First-principles data

With r2SCAN+rVV10, harmonic, we obtain for CsVN2 (Fd-3m) a lowest optical phonon at Γ (negative if imaginary) by r2SCAN of 94 cm⁻¹, a highest phonon at Γ without the LO shift by r2SCAN of 1051 cm⁻¹, a lowest phonon among the waves that double the cell (negative if imaginary) by r2SCAN of 42 cm⁻¹, a most imaginary phonon (negative, or 0 if there is none) by r2SCAN of 0 cm⁻¹, a top of the phonon spectrum by r2SCAN of 1051 cm⁻¹ and a mean phonon frequency by r2SCAN of 334 cm⁻¹.

With HSEsol, we obtain for CdKP (Pnma, orthorhombic) a formation energy of -0.38 eV/atom.

Calculations on PdTlBr3 (Cmcm, orthorhombic) with r2SCAN+rVV10 yield a net magnetic moment of 0.00 μB/atom.

Calculations on MoTeSe (P-3m1, trigonal) with HSE yield a calculated band gap of 0.93 eV.

With GGA-PBEsol, we obtain for Ti2Sb (P63/mmc, hexagonal) a net magnetic moment of 0.00 μB/atom.

With PBE with spin-orbit coupling, by independent particles and with the shift to HSE06's gap, where absorption reaches 1 per μm, we obtain for ZnTe (F-43m) (gap: HSE06, wavelength: 589, thickness: 500) a photon energy at which absorption reaches 1 per μm with spin-orbit coupling of 2.08 eV.

Calculations on BaTiS3 (P63mc) (start: r²SCAN) with GW (G0W0 from r2SCAN) yield a calculated band gap of 0.85 eV. Measurements on BaTiS3 (hexagonal, P63cm) find a band gap of 0.3 eV (approximate value).

Calculations on Ba2PtH6 (I4/mmm) with HSE yield a formation energy of -0.57 eV/atom.

Calculations on AuMo2S4Br (Cmm2) with r2SCAN+rVV10 yield a net magnetic moment of 0.00 μB/atom.

Calculations on La5LiS8 (I-4, tetragonal) with r²SCAN yield a mass that the first step gives off as S of 6.7 %.

With r²SCAN, we obtain for Cr3GeC (Cmcm) a net magnetic moment of 0.00 μB/atom.

With r2SCAN+U, we obtain for InFeF6 (R-3, rhombohedral) a largest atomic moment of 4.11 μB, a magnetisation of 0.00 T and a lead of parallel spins over the best other order of -4 meV per magnetic atom.

Calculations on Ta3C2N (R-3m, rhombohedral) with r²SCAN yield a volume of 10.9 Å³/atom.

With r²SCAN, we obtain for Ni5PtZn2 (I4/mmm) a shear modulus of 77 GPa and a Young's modulus of 205 GPa.

With GGA-PBEsol, we obtain for CuNi4Ca (P-6m2, hexagonal) a net magnetic moment of 0.24 μB/atom.

With HSE, we obtain for Tl2PS3 (P-1) a calculated least direct gap of 2.86 eV.

Calculations on In6Ni7Ca4 (Im-3m, cubic) with r²SCAN yield a net magnetic moment of 0.00 μB/atom.

Calculations on Ti3W15In2 (P4/mmm) (no spin) with r²SCAN yield a shear modulus of 119 GPa and a Young's modulus of 302 GPa.

Calculations on Sn4NdSb5 (R-3m, rhombohedral) with r2SCAN+rVV10 (remark: 4f moments left out) yield a net magnetic moment of 0.00 μB/atom.

With HSE, we obtain for CoCsO2 (I-42d, tetragonal) a formation energy of -1.37 eV/atom.

With r²SCAN, we obtain for GaPtFe2 (F-43m, cubic) a net magnetic moment of 1.39 μB/atom.

With r2SCAN+rVV10, we obtain for cubic MnRbF3 a density of 4.39 g/cm³, an energy above competing phases of -30 meV/atom and a cohesive energy of 4.43 eV/atom. As measured, it has a density of 4.32 g/cm³ (perovskite).

With r²SCAN, we obtain for Ba2Rh2IrB2 (Cmcm) a formation energy of -0.37 eV/atom.

With r2SCAN+U+rVV10, we obtain for FeCaO2 (P-421m, tetragonal) a formation energy of -2.36 eV/atom.